Computed values

r2SCAN meta-GGA run on anti-CdI2-type dititanium monoxide (P-3m1), +4.5% [11-20]/[1-100] shear strain finished: density of states within about 0.2 eV of the Fermi level = 0.326 states/eV per atom, mean Fermi velocity = 4.088 10⁵ m/s, energy relative to the unstrained cell = 10.05 meV/atom, shear stress = 5.856 GPa
BEEF-vdW run on Ga3AlN3Sb (Cm), biaxially strained by +1.2% in the (001) plane finished: density of states within about 0.2 eV of the Fermi level = 0.050 states/eV per atom, energy relative to the unstrained cell = 1.998 meV/atom, mean in-plane stress, positive in tension = 1.758 GPa
HSE06 hybrid DFT run on ZrMoC (zirconium molybdenum carbide) (P31m) finished: density of states within about 0.2 eV of the Fermi level = 0.413 states/eV per atom
DFT-LDA run on TaMo4 (R-3m) finished: density of states within about 0.2 eV of the Fermi level = 0.481 states/eV per atom
r2SCAN+SOC run on intermetallic TiV4W (F-43m) finished: density of states within about 0.2 eV of the Fermi level = 1.491 states/eV per atom
OFR2 run on intermetallic TiTaAl2 (P2/m) finished: density of states within about 0.2 eV of the Fermi level = 0.857 states/eV per atom, mean Fermi velocity = 2.910 10⁵ m/s
r2SCAN+rVV10 run on Zr2GaC (zirconium gallium carbide) (R3m) finished: density of states within about 0.2 eV of the Fermi level = 0.312 states/eV per atom, mean Fermi velocity = 5.277 10⁵ m/s
r2SCAN meta-GGA run on hcp strontium finished: density of states within about 0.2 eV of the Fermi level = 1.378 states/eV per atom, mean Fermi velocity = 3.143 10⁵ m/s, shear modulus (Hill average) = 6.76 GPa, Young's modulus (Hill average) = 17.07 GPa, elastic constant C11 = 21.32 GPa, elastic constant C12 = 9.78 GPa [measured: Sr (Fm-3m): shear modulus 6.03 GPa, Young's modulus 15.6 GPa]
r2SCAN meta-GGA run on intermetallic Zr6AuGa (Pm-3) finished: density of states within about 0.2 eV of the Fermi level = 0.885 states/eV per atom
optB88-vdW run on intermetallic Hf2RuCu (Fm-3m), uniaxial [110] strain of +1.6% finished: density of states within about 0.2 eV of the Fermi level = 0.758 states/eV per atom, mean Fermi velocity = 3.716 10⁵ m/s
r2SCAN+SOC run on intermetallic MgNbCo2 (P4/mmm) finished: density of states within about 0.2 eV of the Fermi level = 0.546 states/eV per atom, largest spin moment on one atom = 1.095 μB, largest orbital moment on one atom, in size = 0.035 μB
rVV10 run on HfSeTe (P3m1), at 3 GPa finished: density of states within about 0.2 eV of the Fermi level = 0.234 states/eV per atom, mean Fermi velocity = 3.838 10⁵ m/s
OFR2 run on CaLaNi2Si4 (Amm2) finished: density of states within about 0.2 eV of the Fermi level = 0.416 states/eV per atom
WC run on intermetallic TaRu2RhAl2 (P4mm) finished: density of states within about 0.2 eV of the Fermi level = 0.460 states/eV per atom
DFT-LDA run on SrLaAg2Ga2 (P-3m1) finished: density of states within about 0.2 eV of the Fermi level = 0.934 states/eV per atom
OFR2 run on intermetallic MgY2Al (Fm-3m) finished: density of states within about 0.2 eV of the Fermi level = 0.559 states/eV per atom, mean Fermi velocity = 3.710 10⁵ m/s